Calculated properties

| crystal | space group | case | method | remark | result |
|---|---|---|---|---|---|
| Na$_2$Al$_2$Si$_3$O$_{10}$·3H$_2$O | Cc, no. 9 | - | DFT (r2SCAN) | - | magnetic moment per atom 0.00 μB/atom |
| MnAl$_2$Ge | Cmcm, no. 63 | - | DFT (r2SCAN) | - | ΔE$_f$ -0.09 eV per atom |
| SrGeO$_3$ (strontium metagermanate) | Pm$\bar{3}$m, no. 221 | - | derived from HSE06, and from the study of doping limits (r²SCAN, against HSE06's band edges) | - | Fermi energy range ΔE$_F$ between the two doping limits 2.83 eV |
| Co4Al3Si | Im-3m | - | r²SCAN, from the Fermi surface | - | average plasma frequency 4.51 eV |
| Ni$_4$Cu$_3$ | I4/mmm, no. 139 | - | DFT (r2SCAN) | - | ΔE$_f$ 0.04 eV per atom |
| Hf$_2$N (dihafnium nitride) | P$\bar{3}$m1, no. 164 | (01$\bar{1}$1)-oriented surface | DFT (r2SCAN) | - | specific surface energy 1.81 J/m² |
| Ca$_3$PdGe$_3$ | Cmcm, no. 63 | - | r²SCAN+rVV10 | - | shear elastic modulus 39 GPa; Young's modulus 98 GPa |
| (21$\bar{3}$1)-oriented Y$_2$Ni$_{12}$Sb$_7$ surface | P$\bar{6}$, no. 174 | NM calculation | DFT (r2SCAN) | perhaps lowered by a distortion | specific surface energy 0.94 J/m² |
| La$_6$MoO$_{12}$ | R$\bar{3}$, no. 148 | - | hybrid DFT (HSE06) | - | magnetic moment per atom 0.00 μB/atom |
| (001)-oriented Ga$_2$BiP surface | I$\bar{4}$2d, no. 122 | - | r²SCAN+rVV10 | - | specific surface energy 0.86 J/m² |
| BaLaGa$_3$O$_7$ | Cmm2, no. 35 | - | hybrid DFT (HSE06) | - | theoretical band gap 5.12 eV |
| BaLaZnRuO$_6$ | P1, no. 1 | - | DFT (r2SCAN) | - | volume per atom 12.8 Å^3/atom |